DFT results

RPBE predicts that the •Ga≡N3 defect near the HfO2/GaN(0001) interface (0.7 Å into the GaN from interface 1, the Ga face, (0001), of GaN against HfO2, total charge 0, reaction: Ga• + NH3 → Ga-NH2 + H) (remark: one path at one site in one model; the released atom ends up bonded, not free; the products have a lower arrangement; the end differs between HSE06 and r2SCAN; not checked against measurements) has an energy of the final state relative to the neutral dangling bond alone and NH3 in the gas of 1.81 eV.